According to DFT-HSE06, S at the Si position in hexagonal MoSi₂ (remark: this charge state isn't settled) has a minimum S–Mo interatomic distance in charge state +2 of 2.50 Å, a displacement of S from the lattice site in charge state +2 of 0.02 Å, a minimum S–Mo interatomic distance in charge state 0 of 2.40 Å, a displacement of S from the lattice site in charge state 0 of 0.32 Å, a minimum S–Si interatomic distance in charge state -2 of 2.32 Å and a displacement of S from the lattice site in charge state -2 of 0.48 Å.